Crystal	Symmetry	System	Method	Result
Hg3MgSeTe3	R3m	+0.8% biaxial strain in the (0001) plane	PET-OMat-S (machine-learned potential)	atomic volume 35.1 Å³/atom
RuW2Mo3	P4/mmm	-	optB88-vdW	density of states N(E) averaged over approximately EF ± 0.2 eV 1.005 states/eV per atom
BaSnSSe	Pmm2	-	GGA-PBEsol	heat of formation -1.25 eV per atom
ZnCd2HgS4	P-42m	-	Stillinger-Weber (force field)	atomic volume 23.6 Å³/atom